Task: estimate the rev-vdW-DF2 result for the band of the torsion of OH bonded to Si (one mode per cell) at the reacting site before the step O-HfCl3* + H2Se → O-HfCl2(SeH)* + HCl (earlier: HfCl4 binds at O-H and loses Cl as HCl) on OH-terminated α-cristobalite SiO2(101) with 4.9 single Si-OH groups per nm² (cell area 1.6 nm²) (remark: not checked against measurements).
Answer: infrared intensity per cell for polarization perpendicular to the surface 3.0 km/mol